Calculated properties

With RPBE//rev-vdW-DF2, we obtain for (CH3)3CNH2 adsorbed on Hf/N-terminated HfN(100) (remark: the same calculation in rev-vdW-DF2 missed its lab check) an adsorption energy (negative values indicate binding) of -0.29 eV and a formation energy w.r.t. CH4(g) + NH3(g) + H2(g) of 3.04 eV.
Calculations on RhF6* on CH3-precovered Rh(111), 6.0 CH3 nm⁻² (A = 1.01 nm²) with RPBE//rev-vdW-DF2 (remark: the same calculation in rev-vdW-DF2 missed its lab check on clean surfaces; the search may have missed a lower arrangement of the layer) yield an adsorption energy (negative values indicate binding) of -3.23 eV and a coverage-induced change in adsorption energy from the clean surface (positive if weaker) of -0.17 eV.